Computed values

- SrCa2Zn2Ga2 [R-3m]: r2SCAN meta-GGA incompressibility 34 GPa
- TaNbPt2 [Cmmm]: r2SCAN meta-GGA incompressibility 258 GPa
- AgFeS2 [I-42d]: r2SCAN meta-GGA incompressibility 66 GPa
- V4AlGeC2 [P-6m2]: r2SCAN meta-GGA incompressibility 193 GPa
- La2ZnGa10 [I4/mmm]: r2SCAN meta-GGA incompressibility 73 GPa
- Sr3ZnRhO6 [R-3c]: r2SCAN meta-GGA incompressibility 118 GPa
- YbPdTl [P-62m]: r2SCAN meta-GGA incompressibility 74 GPa
- NaNp2F9 [Pnma]: r2SCAN meta-GGA incompressibility 79 GPa
- HfNi5P [P4/mmm]: r2SCAN meta-GGA incompressibility 198 GPa
- Zr4C2ON [P2/m]: r2SCAN meta-GGA incompressibility 230 GPa
- HfTi2Pd4As4 [Pm]: r2SCAN meta-GGA incompressibility 138 GPa
- La2RuPt3P4 [P-4m2]: r2SCAN meta-GGA incompressibility 154 GPa
- LaY3Pt2 [Pmc21]: r2SCAN meta-GGA incompressibility 68 GPa
- MnInO3 [P63/mmc]: r2SCAN+U incompressibility 189 GPa
- Ni2RhTe6 [P-31m]: r2SCAN+rVV10 incompressibility 53 GPa
- Cu2MnTe2 [F-43m]: r2SCAN meta-GGA incompressibility 64 GPa
- Ca2Zn3AlGe4 [P-4m2]: r2SCAN meta-GGA incompressibility 68 GPa
- ZrMoO5 [C2/c]: r2SCAN meta-GGA incompressibility 37 GPa
- CoZn4 [I4/m]: r2SCAN meta-GGA incompressibility 121 GPa
- BaScPd [P4/nmm]: r2SCAN meta-GGA incompressibility 16 GPa
- V6RhAl [Pm-3]: r2SCAN meta-GGA incompressibility 204 GPa
- Sr8CuGa2 [C2/m]: r2SCAN meta-GGA incompressibility 18 GPa
- Y4RhSe3 [Cmmm]: r2SCAN meta-GGA incompressibility 72 GPa
- BaZn2Ti2O7 [Imm2]: r2SCAN meta-GGA incompressibility 107 GPa
- InAsSe [Pnma]: r2SCAN+rVV10 incompressibility 23 GPa
- Mg3MnNi8 [R3m]: r2SCAN meta-GGA incompressibility 143 GPa
- Gd2NBr3 [P-1]: r2SCAN+rVV10 incompressibility 36 GPa
- PdSn4P2 [P2/m]: r2SCAN+rVV10 incompressibility 68 GPa
- Ti4C2PSe [P-6m2]: r2SCAN meta-GGA incompressibility 184 GPa
- LaWB4 [Pbam]: r2SCAN meta-GGA incompressibility 202 GPa
- La2Au3Al6 [P-62m]: r2SCAN meta-GGA incompressibility 92 GPa
- La6BiSe5 [C2/m]: r2SCAN+rVV10 incompressibility 71 GPa